Calculated properties

PaMn₂Li₃Se₆ (C2/m) | r2SCAN | ΔHf -1.34 eV per atom
Fe5O7F3 (Pmn21) | r²SCAN+U | ΔHf -1.74 eV per atom
AgCu₂Y₂ (P4/mbm) | r2SCAN | ΔHf -0.24 eV per atom
Na₂PTe₃ (C2/m) | r²SCAN+rVV10 | ΔHf -0.54 eV per atom
AgReF6 (R-3) | r2SCAN | ΔHf -2.09 eV per atom
IrMnKO₆ (P312) | r2SCAN | ΔHf -1.30 eV per atom
Ca4MgIn5 (P4/mmm) | r2SCAN | ΔHf -0.49 eV per atom
ZrPd6In5 (Immm) | r2SCAN | ΔHf -0.61 eV per atom
Ho₂SmK₃Te₆ (C2/m) | r²SCAN+rVV10 | ΔHf -1.66 eV per atom
MoTlRb₂Br₆ (Pmmn) | r²SCAN+U+rVV10 | ΔHf -1.32 eV per atom
NiNbHfSi₂ (C2/m) | r2SCAN | ΔHf -0.82 eV per atom
ZnPd₃Ba₂ (Pmm2) | r2SCAN | ΔHf -0.54 eV per atom
Na₂FrAsS₄ (I4̄2m) | r²SCAN+rVV10 | ΔHf -0.94 eV per atom
InTlLi₂F₆ (R3̄) | r2SCAN | ΔHf -2.74 eV per atom
PbLiFrO₃ (P2₁/m) | r2SCAN | ΔHf -1.42 eV per atom
InY₁₄La (Amm2) | r2SCAN | ΔHf -0.03 eV per atom
InBa₂SbP (P2₁/m) | r²SCAN+rVV10 | ΔHf -0.99 eV per atom
Ba3CrNp2O9 (Cm) | r²SCAN+U | ΔHf -3.19 eV per atom
UCuLi₂S₄ (P2/m) | r2SCAN | ΔHf -1.28 eV per atom
Nb₄RbCl₁₁ (Pmma) | r2SCAN | ΔHf -1.67 eV per atom
VPoS2 (C2/m) | r²SCAN+rVV10 | ΔHf -0.75 eV per atom
InAu₃Pd (Cmcm) | r2SCAN | ΔHf -0.25 eV per atom
Cu₅IrZr₆ (Cmmm) | r2SCAN | ΔHf -0.27 eV per atom
OsPuB₄ (Pbam) | r2SCAN | ΔHf -0.56 eV per atom